First-principles data

When boron in an interstitial position in rhombohedral Sb2Te3 is calculated with DD-RSH-CAM, the B–Te nearest-neighbour bond length for charge +3 is 2.28 Å and the B–Te nearest-neighbour bond length for charge +1 is 2.29 Å.